formula  symmetry  system  method  remark  result
InPN2  #156  2D sheet, layer count 3  PBE+D3(BJ)  -  avg. NN distance rNN 1.811 Å; vertical height h between the lowest and highest atoms 18.24 Å; average spacing between adjacent layers 7.234 Å
FeCo3  -  slab cut parallel to the (001) plane, t_film ≈ 8 Å, surface ∥ parent {111}_cubic, outermost Fe → Cu  PBEsol  -  avg. NN distance rNN 2.388 Å; vertical height h between the lowest and highest atoms 6.154 Å; substituent–host nearest-neighbor distance in the film 2.465 Å
ordered In0.5Al0.5P  #8  (010)-oriented surface, film 8.0 angstroms in thickness  PBEsol  -  avg. NN distance rNN 2.387 Å; distance between the top and bottom atomic planes of the slab 6.713 Å; smallest interatomic separation 2.315 Å
CdMnS2  #160  (11-20)-oriented surface, film 4.1 angstroms in thickness  PBE  not the ground state  avg. NN distance rNN 2.374 Å; distance between the top and bottom atomic planes of the slab 2.505 Å; smallest interatomic separation 2.336 Å